Calculated properties

Calculations on the (001) surface of Ti2Mo (I4/mmm) (18.9 Å film) with HSE06 yield a theoretical energy gap of 0.00 eV.

With r2SCAN-L, we obtain for the (110) surface of SnHgS2 (P-1) (9.2 Å film) a theoretical energy gap of 0.00 eV.

With PBEsol, we obtain for the (11-20) surface plane of Mn4GaC2As (P-6m2, #187) (t_film = 4.4 Å) a theoretical energy gap of 0.00 eV.

Calculations on the Ir-Pd-Sn compound IrPd2Sn4 (R-3m, #166) with r2SCAN yield a theoretical energy gap of 0.00 eV.

With HSE06, we obtain for the (100) surface of InGaAl3P5 (Imm2) (7.8 Å film) a theoretical energy gap of 1.93 eV.

Calculations on Mg2GeSnN4 (I-4, #82) with TASK yield a theoretical energy gap of 3.06 eV.

With PBEsol, we obtain for hafnium tin oxide (HfSnO4) (Cmmm, #65) a theoretical energy gap of 2.30 eV.

With HISS, we obtain for the (10-10) surface of Zr6GeBi2 (P-62m) (19.8 Å film) a theoretical energy gap of 0.00 eV.

Calculations on the (001) surface plane of rutile lead dioxide (t_film = 3.4 Å) with SCAN yield a theoretical energy gap of 1.42 eV. In experiments on bulk PbO2 (β, P42/mnm), the optical gap is 1.7 eV.

With HSE06, we obtain for the (010) surface plane of rubidium lithium vanadium sulfide (Rb2LiVS4) (Fddd, #70) (t_film = 6.5 Å) a theoretical energy gap of 2.82 eV.

Calculations on a nanosheet of iron gallium sulfide (Fe2Ga2S5) (P63/mmc, #194) (thickness of 2 layers) with LDA (remark: not the ground state) yield a theoretical energy gap of 0.00 eV.

Calculations on the (100) surface of BaIr2As2 (I4/mmm) (4.0 Å film) with HSE06 yield a theoretical energy gap of 0.00 eV.